Calculated properties

1. NaC3 [P-3m1]: r²SCAN+rVV10, at 300 K with vibrations phonon-corrected volume V at 300 K from the r2SCAN meta-GGA 15.70 Å³ per atom
2. CsLi11B2P2(PO4)4 [Imm2], (0 1 0)-oriented surface: r²SCAN+rVV10 surface energy per unit area 0.07 J/m^2